Computed values

amorphous InZnO_x (In/Zn = 1/3), Zn atom (bonded to 4 O; 2.30 Å from the defect) at interstitial H (charge -1; as a hydroxyl; nearest metals Zn at 2.3 Å, Zn at 2.3 Å, Zn at 2.4 Å, Zn at 2.5 Å and Zn at 2.7 Å) | HSE06 on r²SCAN geometries (remark: such values missed their lab check; a learned potential made the glass; it may ionize in a larger cell; metals trap two of the electrons, and in HSE06 such forms are almost never as stable as charge +1; includes a lasting rearrangement of the glass) | quadrupole coupling C_Q of ⁶⁷Zn 26.7 MHz
amorphous InGaZnO4 of low density (5.53 g/cm³), Zn atom (bonded to 4 O; 2.77 Å from the defect) at an O vacancy (charge +2; the missing O was bonded to 2 In and 1 Zn; nearest metals Zn at 2.8 Å, In at 2.9 Å, Zn at 3.2 Å, In at 3.3 Å and Ga at 3.6 Å) | LAK on r²SCAN geometries (remark: such values missed their lab check; a learned potential made the glass) | quadrupole coupling C_Q of ⁶⁷Zn 30.2 MHz
amorphous phase of In-Ga-Zn-O with 1:3:6 cation stoichiometry, Zn atom (bonded to 5 O at 1.98 to 2.34 Å), sample 2, generated by quenching, no defect introduced | r²SCAN with semicore states (remark: such values missed their lab check; a learned potential made the glass) | quadrupole coupling C_Q of ⁶⁷Zn -26.5 MHz
amorphous In-Ga-Zn oxide (In:Ga:Zn = 4:1:1), Zn atom (bonded to 4 O; 3.21 Å from the defect) at an O vacancy (charge +2; the missing O was bonded to 1 In, 1 Ga and 2 Zn; nearest metals In at 2.3 Å, Zn at 2.4 Å, Zn at 2.5 Å, Ga at 3.1 Å and Zn at 3.2 Å) | HSE06 on r²SCAN geometries (remark: such values missed their lab check; a learned potential made the glass; includes a lasting rearrangement of the glass) | quadrupole coupling C_Q of ⁶⁷Zn -32.6 MHz